Q: What does r²SCAN with the RPA's correction give for a neutral vacancy on the C sublattice in Hf2ZrC3 in P-3m1?
A: The V_C formation energy (RPA-corrected) is 1.30 eV.

Q: What does r²SCAN with the RPA's correction give for a neutral vacancy on the C sublattice in ordered W0.5Mo0.5C in Pmm2?
A: The V_C formation energy (RPA-corrected) is 2.33 eV.

Q: What does r²SCAN with the RPA's correction give for a neutral C vacancy in rock-salt NbC in Fm-3m?
A: The V_C formation energy (RPA-corrected) is 0.40 eV.